DFT results

P diffusion along the Σ5 (001) twist grain boundary in fcc Rh | PBEsol (remark: the same calculation in r2SCAN missed its lab check) | E$_{seg}$ relative to the most stable bulk Rh site (negative = bound) -1.19 eV